{"compound": "AlInO3", "space_group": "R3m, #160", "system": "on the lattice of GaAlO3", "method": "PBEsol", "avg. NN distance rNN [Å]": 1.856, "mean distance between the indium site and the 6 closest atoms [Å]": 2.091}
{"compound": "As2Te3", "space_group": "C2/m", "system": "-0.8% uniaxial strain along [100]", "method": "PBE+D3(BJ)", "wavenumber of the lowest-lying optical phonon at the Brillouin zone centre (negative if imaginary) [cm^-1]": 47.32}